Computed values

| formula | space group | system | theory | remark | quadrupole coupling eQVzz/h of ²⁷Al [MHz] | net spin on the atom (in its Voronoi cell) [electrons] |
|---|---|---|---|---|---|---|
| α-Al2O3 | R-3c | Ga on Al's site next to Si on Al's site, charge 0, spin 1/2, about C3 symmetry, nucleus: Al with 6 O at 1.84 to 2.01 Å, 3.31 Å from the atom with the most spin, mean of 3 alike | DD-PBE0 on HSE06 geometries | this charge is never the stable one | -5.26 | 0.001 |